First-principles data

## the gas-phase ligand exchange GaF3 + Si(CH3)3(N(CH3)2) → Ga(N(CH3)2)F2 + SiF(CH3)3
PBE0-D3(BJ)//ωB97X-D3(BJ) results
remark: not checked against measurements
enthalpy of the singlet transition state relative to the separated reactants at 298 K: -68.4 kJ mol⁻¹

## H diffusion along the Σ13 (320)[001] symmetric tilt grain boundary in fcc Cu
RPBE results
remark: the same calculation in r2SCAN missed its lab check
ΔE for moving the solute from its most stable bulk Cu site to the segregation site (negative = downhill): -0.19 eV

## otherwise H-covered Si(110), gain peak (mostly the symmetric B-H stretch of BH2 bonded to Ge) in the infrared difference spectrum (after less before, reacting groups only, field normal to the surface, 20 cm-1 line width) of the step BH3(g) → BH2* + H* (at two bonded surface atoms (bare Ge and bare Ge)), 1.3 nm² cell
r²SCAN+rVV10 results
remark: the product may have lower forms
vibrational frequency in the harmonic approximation: 2574 1/cm

## R-type WSi2N4 bilayer with AbBcBbA BcCaCcB stacking, under 4 GPa of vertical compressive stress, atomic planes lettered upward, capitals mark anions
DFT (LDA) results
remark: not checked against measurements
VBM relative to the vacuum level above: -4.946 eV
conduction band edge Ec relative to the vacuum level on the upper side: -3.247 eV

## Ru(0001), with a full layer of H in fcc hollows, surface Ru atom (bonded to 2 H and 9 Ru; level with the adsorbate-free surface's top heavy atom) beside intact adsorbed CF2, coverage 0.99 per nm²
PBEsol ΔSCF on r²SCAN+rVV10 geometries results
remark: its lab check passed, but had no case like this; at best metastable, as a reacted form is lower; a bond of the surface opens
BE(Ru 3d5/2) relative to the Fermi edge with single-line experimental calibration: 279.75 eV
EB(Ru 3d5/2) − EB(substrate Ru 3d5/2): -0.25 eV

## H2 adsorbed on Al/Ir-terminated IrAl(110) precovered with 8.8 CH3 per nm², 1.02 nm² cell
rev-vdW-DF2 results
remark: this method missed its lab check on clean surfaces; it may split as it lands
weakening of adsorption relative to the clean surface (positive if weaker): -0.02 eV

## alpha-gallium mononitride, defect pair of a substitutional cadmium impurity at the gallium site and a substitutional zinc impurity at the gallium site, charge -1, spin 1/2, about C1 symmetry, nucleus: Cd with 4 N at 2.15 to 2.22 Å, part of the defect, 2.22 Å from the atom with the most spin
hybrid DFT (HSE06) results
remark: the isotropic part lacks core polarization
smallest-magnitude principal value of the ¹¹¹Cd hyperfine tensor: 212 MHz
principal component of the ¹¹¹Cd A tensor intermediate in absolute value: 334 MHz
¹¹¹Cd principal hyperfine coupling of largest magnitude: 349 MHz

## hydroxylated α-Al2O3(0001), with 15.3 bridging OH per nm², C atom (in a molecule with no bond to the surface; bonded to 2 H, C and Ru; one of 2 alike) of intact adsorbed tricarbonyl(2,3-dimethylbutadiene)ruthenium, coverage 0.73 per nm²
PBEsol ΔSCF on r²SCAN+rVV10 geometries results
remark: not checked against measurements
core-level C 1s binding-energy shift (relative to C bonded to 2 H, C and Ru in gaseous Ru(dmbd)(CO)3): -1.35 eV

## amorphous gallium zinc oxide with an atomic Ga:Zn ratio of 1:5, Zn atom (bonded to 4 O; to 5 O without the defect; 2.02 Å from the defect) at an O vacancy (charge +2; the missing O was bonded to 4 Zn; nearest metals Zn at 1.9 Å, Zn at 2.0 Å, Zn at 2.3 Å, Zn at 2.4 Å and Ga at 2.9 Å)
HSE06 on r²SCAN geometries results
remark: such values missed their lab check; a learned potential made the glass
⁶⁷Zn C_Q: -23.0 MHz

## Sb at the Mo(110)/TiN(001) coincidence interface, Γ = 1/0.84 atoms/nm², 12:10 interface supercell, twisted by 26.2°, TiN lattice strained -1.9% and -4.1%
DFT-PBEsol results
remark: not checked against measurements; an idealized interface, with no sites tried inside the TiN
lowest segregation energy, referenced to a substitutional site in bulk Mo (negative values favour segregation): -0.84 eV

## zincblende Si0.5Ge0.5, substitutional chromium impurity at the silicon site, an ordered alloy, charge -1, spin 3/2, about C3v symmetry, nucleus: Ge with 4 Si at 2.40 to 2.41 Å, 6.06 Å from the atom with the most spin, mean of 6 alike
PBEsol on HSE06 geometries results
remark: may be spin-contaminated
Voronoi spin population of the atom: -0.009 electrons

## bare Ir(111), C atom (bonded to H, 2 C and Hf) of intact adsorbed HfCp(NMe2)3, coverage 0.98 per nm²
r²SCAN ΔSCF on r²SCAN+rVV10 geometries results
remark: not checked against measurements; partly dissociated, with a bond stretched by over 18%
core-level C 1s binding-energy shift (relative to C bonded to H, 2 C and Hf in gaseous HfCp(NMe2)3, after adding the adsorbate-free surface's work function): -0.74 eV
initial-state part of the C 1s shift (relative to C bonded to H, 2 C and Hf in gaseous HfCp(NMe2)3, after adding the adsorbate-free surface's work function): 1.77 eV
final-state (screening) part of the C 1s shift (relative to C bonded to H, 2 C and Hf in gaseous HfCp(NMe2)3, after adding the adsorbate-free surface's work function): -2.51 eV

## cubic BAs (F-43m), Ti on B's site, net spin 0 μB at charge +1 and 1 μB at charge 0, in a metastable form at charge +1
DFT (r2SCAN) results
remark: such values missed their lab check
lattice relaxation energy in charge state +1, starting from the relaxed structure of charge state 0: 0.03 eV
SHR in charge state +1, from the geometry of charge state 0: 1.2
effective phonon energy at charge +1, +1/0 configuration coordinate: 29 meV
lattice relaxation energy in charge state 0, starting from the relaxed structure of charge state +1: 0.03 eV
SHR in charge state 0, from the geometry of charge state +1: 1.1
effective phonon energy at charge 0, +1/0 configuration coordinate: 29 meV

## hydroxylated monoclinic HfO2(001) surface (7.6 bridging OH/nm²), surface Hf atom (bonded to 6 O, and to Br of the adsorbate; 1.1 Å below the adsorbate-free surface's top heavy atom) beside reacted HBr (split into Br (on Hf) and H (on O)), adsorbate coverage of 0.95 per nm²
HSE06 ΔSCF on r²SCAN+rVV10 geometries results
remark: its lab check passed, but had no case like this; its calibration, in a metal, may not carry over; other products may be lower; less sure for a transition metal in a compound
Hf 4f7/2 BE (vs. E_vac of the adsorbate-free surface, one-point calibration to experiment): 21.72 eV

## alpha-quartz SiO2 (P3221), C on O's site next to interstitial K, net spin 2 μB at charge +1 and 1 μB at charge 0, in a metastable form at charge +1
hybrid DFT (HSE06) results
remark: a lower electronic state was found; such values missed their lab check
lattice relaxation energy in charge state +1, starting from the relaxed structure of charge state 0: 1.90 eV
lattice relaxation energy in charge state 0, starting from the relaxed structure of charge state +1: 1.46 eV

## clean AlN(10-10), C atom (bonded to 3 H and C; one of 2 alike) of intact adsorbed iPrOH, adsorbate coverage of 1.08 per nm²
PBEsol ΔSCF on r²SCAN+rVV10 geometries results
remark: not checked against measurements; at best metastable, as a reacted form is lower
C 1s CLS referenced to C bonded to 3 H and C in the free iPrOH molecule, mean of 2 such atoms: -0.18 eV

## Ti impurity at the bcc Mo Σ9 (221)[1-10] symmetric tilt GB, 1.12 at/nm² of solute
DFT (r2SCAN) results
remark: this method missed its lab check
minimum segregation energy over all sites, relative to the most stable bulk Mo site (negative if bound): -0.29 eV

## WSi2 (I4/mmm), Si vacancy
RPBE + transition-state theory with r²SCAN vibrations results
remark: the same calculation in r2SCAN missed its lab check on diffusion in compounds
log₁₀ of the defect's own diffusivity parallel to c (cm²/s, not multiplied by defect concentration) at 300 °C: -11.4

## a-InGaZnO (In:Ga:Zn = 5:1:6), O atom (bonded to 2 In and 2 Zn; 3.86 Å from the defect) at an O vacancy with one H 2.4 Å away (charge -1; as H on metal; the missing O was bonded to 1 In and 2 Zn; the metals nearest to the vacant site are Zn at 1.5 Å, Zn at 1.6 Å, In at 2.4 Å, Zn at 2.8 Å and Zn at 2.9 Å)
HSE06 on r²SCAN geometries results
remark: such values missed their lab check; a learned potential made the glass; it may ionize in a larger cell; metals trap two of the electrons, and in HSE06 such forms are almost never as stable as charge +1
oxygen-17 quadrupolar coupling C_Q: 6.46 MHz

## amorphous Ga2O3, Ga atom (with a share of the trapped electrons; neighbours O at 1.89, 1.90 and 1.90 Å; nearest metal Ga at 2.45 Å; 1.54 Å from the defect) at an O vacancy holding one H (charge -1; as H on metal; the missing O was bonded to 3 Ga; nearest metals Ga at 1.5 Å, Ga at 1.7 Å, Ga at 2.0 Å, Ga at 3.1 Å and Ga at 3.3 Å)
LAK ΔSCF on r²SCAN geometries results
remark: not checked against measurements; a learned potential made the glass; metals trap two of the electrons; without the cell's charged background, about 0.2 eV higher per unit of positive charge
Ga 2p chemical shift in binding energy, referenced to the average of all Ga sites in the defect-free film: -0.81 eV

## bare Al(111), Cl atom (bonded to Al of the surface) of the adsorbed product of the step TaCl5 → TaCl4* + Cl*, coverage 0.91 per nm²
r²SCAN ΔSCF on r²SCAN+rVV10 geometries results
remark: not checked against measurements; the product may have lower forms
ΔEB(Cl 2p3/2) + Φ(adsorbate-free surface), relative to the average over 5 Cl bonded to Ta in gaseous TaCl5: -3.87 eV
initial-state part of the Cl 2p3/2 shift (relative to Cl bonded to Ta in gaseous TaCl5, a mean over 5 such atoms, after adding the adsorbate-free surface's work function): -1.89 eV
final-state (screening) part of the Cl 2p3/2 shift (relative to Cl bonded to Ta in gaseous TaCl5, a mean over 5 such atoms, after adding the adsorbate-free surface's work function): -1.98 eV

## amorphous indium gallium oxide with an atomic In:Ga ratio of 1:1, O atom (bonded to 2 In and 1 Ga; 3.36 Å from the defect) at an O vacancy (charge 0; the missing O was bonded to 3 In and 1 Ga; nearest metals In at 1.6 Å, In at 2.0 Å, Ga at 2.4 Å, In at 2.4 Å and In at 3.7 Å)
DFT (r2SCAN) results
remark: not checked against measurements; a learned potential made the glass; with the core hole its sign may differ
initial-state ΔBE(O 1s) vs. the O mean in the defect-free film: -0.12 eV
change in the atom's initial-state O 1s binding energy on introducing the defect: -0.22 eV

## Si(CH3)3(OC(CH3)(CHC(CH3)(O)))* → Si(CH3)2(OC(CH3)(CHC(CH3)(O)))* + CH3* on the Pt(111) surface
harmonic transition-state theory on RPBE//rev-vdW-DF2 results
log10 of the reverse rate coefficient in s⁻¹ per surface site at 300 °C, for unit coverages of the reacting species: -7.7
log10 of the reactive sticking coefficient at 300 °C: -26.2

## the aqueous cleavage of the Si-N bond of SiH(OH)2-NHSiH3 (a cluster model of silicon nitride) by H3PO4 with H3O⁺, 3 further explicit waters, etchant at 1 mol/L, its parts already together, associative path
LC-ωPBE-D3(BJ)/SMD//B3LYP-D4 results
remark: this method missed its lab check; ωB97M-V's Si-N barriers are far below those from measured etch rates
Gibbs free energy barrier at 25 °C (largest rise from the reactants or any preceding minimum): 17.3 kJ mol⁻¹
log10 of the Eyring rate constant per bond (s⁻¹) at 25 °C and 1 M preassociated etchant: 9.8

## adsorbate-free Co (0001) facet, surface Co atom (bonded to 9 Co, and to O of the adsorbate; 0.1 Å above the adsorbate-free surface's top heavy atom) beside the adsorbed product of the step OMe* → H2C=O* + H* (earlier: OMe is adsorbed alone), adsorbate coverage of 1.19 per nm²
r²SCAN+rVV10 results
remark: the product may have lower forms
shortest Co–Co bond: 2.42 Å
longest Co-Co bond distance: 2.56 Å
Co(surface)-O(adsorbate) bond distance: 1.99 Å

## amorphous gallium zinc oxide with an atomic Ga:Zn ratio of 2:1, O atom (of a hydroxyl; neighbours Ga at 2.00 Å (which has 5 O), Ga at 2.14 Å (5 O), Zn at 2.15 Å (4 O); H at 0.976 Å; 0.98 Å from the defect) at interstitial H (charge -1; as a hydroxyl; nearest metals Ga at 2.5 Å, Zn at 2.6 Å, Ga at 2.7 Å, Zn at 2.7 Å and Zn at 2.9 Å)
LAK ΔSCF on r²SCAN geometries results
remark: a learned potential made the glass; metals trap two of the electrons; includes a lasting rearrangement of the glass; without the cell's charged background, about 0.2 eV higher per unit of positive charge
O 1s chemical shift in binding energy, referenced to the average of all O sites in the defect-free film: 0.57 eV

## a shorted capacitor of wurtzite Al0.86Sc0.14N (0001) between Ti(0001) electrodes, 8 cation planes thick, ordered alloy with zigzag chains of the rarer cation, hcp Ti strained to fit the film, single domain
TASK on r²SCAN+rVV10 geometries results
remark: the same calculation in r2SCAN+rVV10 missed its lab check; an interface reacted; includes any change in the interface's bonding
electron barrier change ΔΦn upon polarization switching (away from the electrode minus toward it): -1.22 eV

## interstitial Zn in amorphous ZrSiO4, EF = Eg/2 above the VBM
PBEsol on r²SCAN geometries results
remark: not checked against measurements; a learned potential made the glass
most stable charge state: 2 e

## Aurivillius-phase strontium bismuth tantalum oxide (Cmc2_1), substitutional aluminum impurity at the strontium site
r²SCAN with HSE06 band edges results
remark: a further charge may be stable; this method missed its lab check
highest stable charge state: 1 e
lowest charge state that is stable: 0.00 e

## monoclinic zirconium(IV) oxide, defect pair of a substitutional niobium impurity at the zirconium site and a substitutional silicon impurity at the zirconium site, charge -1, spin 1, about C1 symmetry, nucleus: Nb with 7 O at 2.15 to 2.30 Å, part of the defect and with the most spin
r²SCAN on HSE06 geometries results
remark: not checked against measurements
nuclear quadrupole coupling constant for niobium-93: -29.7 MHz

## one N atom on free-standing monolayer h-BN with a four-atom hole (one B and its three neighbours)
r²SCAN+rVV10 results
remark: r2SCAN+rVV10 missed the one such barrier measured; bonds of the sheet break open; changing places with one of the sheet's atoms may be far easier
energy of the membrane-crossing transition state relative to the separated atom and sheet: -6.46 eV
energy relative to ½ N2 at the transition state for passing through: -1.69 eV
penetration TS energy referenced to an adatom on the defect-free sheet: -6.28 eV

## antipolar orthorhombic (Pbca) Hf0.75Zr0.25O2 with Al on 6.25% of the cation sites and compensating vacancies on 1.56% of the O sites, stress-free, one quasi-random Hf23Zr7Al2O63 cell
r²SCAN+rVV10 results
average Bader charge of Al: 2.59 e
average Bader charge of Hf: 2.73 e
average Bader charge of Zr: 2.68 e
average Bader charge of O: -1.38 e